At the MACE-MPA-0 (machine-learned potential) level, cubic rhenium trioxide (+1% strain applied along the [001] axis) shows an E_strained − E_unstrained of 2.397 meV per atom and a uniaxial stress (tension positive) of 5.562 GPa.
According to GFN1-xTB (tight binding), Ge5Si (space group Imm2, No. 44) (-2% strain applied along the [100] axis) has a cell volume per atom of 23.7 Å³ per atom.
According to SevenNet-l3i5 (machine-learned potential), GeSi3O8 (space group C2, No. 5) has an enthalpy of formation of -2.50 eV per atom.
Experimentally, MoN (phase not stated) has a formation enthalpy of -17 kcal/mol, or -0.369 eV/atom. At the DFT (LDA) level, WC-type molybdenum mononitride shows an enthalpy of formation of -0.75 eV per atom.
At the DFT-PBEsol level, Rb2TlBiCl6 (space group Fm-3m, No. 225) (lattice parameters set to Cs2TlBiCl6 values) shows a me* of 0.27 m₀.
At the PET-OMAD-S+D3(BJ) (machine-learned potential) level, In2SeS (space group P-3m1, No. 164) shows a cell volume per atom of 26.1 Å³ per atom.
According to DFT-PBE, pyrite-type rhodium diselenide (remark: without LO-TO splitting) has a maximum zone-center phonon frequency (no LO-TO splitting) of 216 cm⁻¹.
At the DFT-PBEsol level, CsLuS2 (space group P63/mmc) (+3% biaxial strain in the (0001) plane, other dimensions held) shows a computed band-gap energy of 2.08 eV.
At the DFT-PBEsol level, MgCd2ZnO4 (space group Pm, No. 6) (shear strain of +3.6% between the [100] and [010] directions) shows an E_strained − E_unstrained of 1.377 meV per atom and a σ_shear of 0.949 GPa.
At the DFT-PBEsol level, Li2BiSbS6 (space group R-3, No. 148) shows an electronic DOS in a window of about ±0.2 eV centered on the Fermi energy of 0.689 states/eV per atom.
At the RPBE level, InGaSb2 (space group Pmmn, No. 59) (P = 8 GPa) shows an electronic DOS in a window of about ±0.2 eV centered on the Fermi energy of 0.394 states/eV per atom.
At the MACE-MPA-0 (machine-learned potential) level, GdGa2AlO6 (space group R3) shows a cell volume per atom of 10.9 Å³ per atom.
At the revPBE+D3 level, SnGeO4 (space group P21/c, No. 14) (ε_biax = +0.5% in the (001) plane) shows a computed band-gap energy of 0.54 eV.
According to PBE+U, Ba5Ti4CrO15 (space group Cmmm) has a cell volume per atom of 13.0 Å³ per atom.
According to PW91, Na2Mg2CS (space group P4mm, No. 99) (ε_biax = -0.75% in the (001) plane) has a me* of 0.18 m₀.
At the rev-vdW-DF2 level, BiSbTe3 (space group R3m) shows an elastic constant C44 of 29.57 GPa and a VRH Poisson's ratio of 0.242.